DFT results

formula & symmetry & system & method & remark & ionization potential [eV] \\
\hline
InGaP2 & R-3m & (11-20) surface, 6.0 Å film & DFT-r2SCAN & - & 4.93 \\
monoclinic ZnGePAs & Cc & (010) slab, 3.9 Å thick layer & DFT-r2SCAN & - & 5.72 \\
orthorhombic scandium silver tin sulfide (ScAgSnS3) & Cmcm & (010) slab, 13.7 Å thick layer & DFT-r2SCAN & - & 5.30 \\
monoclinic cesium strontium zinc selenide (Cs2SrZn2Se4) & C2/m & (010) slab, 8.4 Å thick layer & DFT-HSE06 & - & 4.63 \\
monoclinic BaCF & C2/m & (010) slab, 10.8 Å thick layer & DFT-PBEsol & doubtful: the cell isn't fully relaxed & 4.00 \\
Bi2S2Se & - & neutral Se vacancy in a sheet, 35-atom cell & DFT (LDA) & - & 5.61 \\
In5N2P3 & Cm & (010) surface, 5.8 Å film & DFT-PBEsol & - & 5.21 \\
monoclinic vanadium cadmium bromide (V2CdBr6) & C2/m & two-dimensional crystal, layer count 2 & HSE12 & not the ground state & 6.96 \\
GeSi5 & P2/c & (010) surface, 10.9 Å film, hydrogen-capped & DFT-PBEsol & doubtful: the cell's symmetry or starting geometry may have kept it from a lower structure & 4.92 \\
tetragonal ZnAcAsO & P4/nmm & (100) slab, 8.3 Å thick layer & DFT-HSE06 & - & 3.95 \\
monoclinic Cd2Cs2OSe2 & C2/m & (010) slab, 8.7 Å thick layer & r2SCAN+D4 & - & 4.48 \\
Sr2Sb2Te & - & (101) film, about 12 Å thick (on the ordered crystal's own axes) & DFT-r2SCAN & - & 2.61 \\
Cs2CaI4 & I4/mmm & (100) surface, 6.0 Å film & DFT-HSE06 & - & 6.36 \\
KIrF6 & R-3m & (11-20) surface, 11.4 Å film & DFT-r2SCAN & - & 7.37 \\
VLuO3 perovskite & - & (100) slab, 8.3 Å thick layer & DFT-HSE06 & - & 4.91 \\
rhombohedral KClF2 & R-3m & (11-20) slab, 8.6 Å thick layer & DFT-PBEsol & - & 6.45 \\
monoclinic hafnium zirconium selenide (Hf2ZrSe6) & C2/m & two-dimensional crystal, number of layers: 1 & rev-vdW-DF2 & - & 5.70 \\
Zn2GeTe4 & I-42m & (101) surface, 5.3 Å film & DFT-r2SCAN & - & 5.50 \\
monoclinic indium gallium selenide (InGaSe3) & P21/m & two-dimensional crystal, layer count 3 & HSE06+D3(BJ) & doubtful & 6.08 \\
orthorhombic LiCNS & Pnma & (010) slab, 7.3 Å thick layer & N12-SX & doubtful: the cells may differ in a second way, such as a distortion that only some of them made, so their differences needn't come from the stated change & 7.07 \\
trigonal potassium rhodium telluride (KRhTe2) & P-3m1 & (10-10) slab, 17.7 Å thick layer & TM & - & 3.91 \\
CaZrV2O8 & I-4m2 & (100) surface, 7.0 Å film & r2SCAN+D3(BJ)-ATM & - & 7.78 \\
In2Al2PSb3 & Cm & (010) surface, 6.6 Å film & BEEF-vdW & - & 5.18 \\
monoclinic barium ruthenium cobalt oxide (BaRuCoO5) & C2/c & (110) slab, 10.4 Å thick layer & DFT-HSE06 & doubtful: this k-mesh is coarse for a metal & 5.20 \\
monoclinic Hf3Se4Te2 & C2/m & two-dimensional crystal, number of layers: 1 & r2SCAN+D3(BJ) & - & 5.19 \\
InAlN2 & Pna21 & (100) surface, 8.6 Å film & DFT-PBEsol & - & 5.38 \\
tetragonal MoNaKO2F4 & P4/nmm & (100) slab, 12.0 Å thick layer & DFT-HSE06 & doubtful: the cells may differ in a second way, such as a distortion that only some of them made, so their differences needn't come from the stated change & 8.17 \\
orthorhombic TeSe & P212121 & (001) slab, 11.2 Å thick layer & DFT-r2SCAN & - & 4.83 \\
Eu2CN2Cl2 & C2/m & (010) surface, 10.3 Å film & DFT-PBEsol & - & 2.24 \\
rhombohedral LuSF & R-3m & (11-20) slab, 7.8 Å thick layer & MS-PBEl & - & 5.56 \\
BiInS3 & Pnma & (001) surface, 13.0 Å film & HISS & - & 6.82 \\
orthorhombic gallium aluminum nitride (GaAlN2) & Pna21 & (010) slab, 12.6 Å thick layer & DFT-PBEsol & - & 5.94 \\